Calculated properties

[LDA] polar orthorhombic (Pca21) HfO2 with Sc on 6.25% of the cation sites and compensating vacancies on 1.56% of the O sites, (111) film at +2% biaxial strain, one quasi-random Hf30Sc2O63 cell, single domain, axis 1 the long one and 3 along the polarization as counted from fluorite (remark: not checked against measurements): e33 piezoelectric coefficient = -1.17 C/m2, e31 piezoelectric coefficient = -1.68 C/m2, e32 piezoelectric coefficient = -1.41 C/m2, e15 piezoelectric coefficient = -0.23 C/m2, e24 piezoelectric coefficient = 0.76 C/m2